With LAK on r²SCAN geometries, we obtain for an O atom (bonded to 2 In and 1 Ga; 3.12 Å from the defect) at an O vacancy (charge +2; the missing O was bonded to 1 In, 1 Ga and 1 Zn; nearest metals Ga at 2.0 Å, Zn at 2.1 Å, In at 2.3 Å, Ga at 2.6 Å and Ga at 3.3 Å) in a-InGaZnO4 at a low density of 5.53 g/cm³ (remark: such values missed their lab check; a learned potential made the glass; includes a lasting rearrangement of the glass) an oxygen-17 quadrupolar coupling C_Q of 4.95 MHz.